[rMS-RPBEl] Mn1 Ru1 Ta2 [No. 225]: ΔHf = -0.3 eV/atom
[DFT-LDA] Br3 Cl3 S1 Tl2 [No. 42]: ΔHf = -0.7 eV/atom
[r2SCAN meta-GGA] Mg1 Se4 Zn3 [No. 6]: ΔHf = -1.0 eV/atom
[HSE06 hybrid DFT] Zr3Rh2PdAl3 [P-62m]: ΔHf = -1.0 eV/atom
[r2SCAN+D3(BJ)-ATM] scheelite-type ScVO4 [I41/a]: ΔHf = -3.1 eV/atom
[MACE-MPA-0 (machine-learned potential)] C1 N1 Ti1 V1 [No. 99]: ΔHf = -1.1 eV/atom
[vdW-DF3-opt1] Ca1 Si1 Zn1 [No. 129]: ΔHf = -0.5 eV/atom
[rVV10] Pd3 S5 Se1 [No. 146]: ΔHf = -0.3 eV/atom